First-principles data

Ni4VTi5 (P4/m, no. 83) | r²SCAN | ΔE_f: -0.30 eV per atom
MoSi(110) surface (P4/nmm, no. 129) | r²SCAN | γ_surf: 2.21 J m⁻²